DFT results

Calculations on ordered Ta0.5Nb0.5Mo0.5W0.5Se4 (Pm) with BEEF-vdW (remark: doubtful: it includes the strain energy of another functional's geometry) yield an energy of mixing from Nb2MoWSe8 and Ta2MoWSe8 in the Pm structure of -0.973 meV/atom.